Computed values

ScAl₂CNO [R3̄m, rhombohedral] | SevenNet-l3i5+D3(BJ) (machine-learned potential) | bulk modulus K: 180 GPa
CaTlSCl [R3m] | rVV10 | bulk modulus K: 29 GPa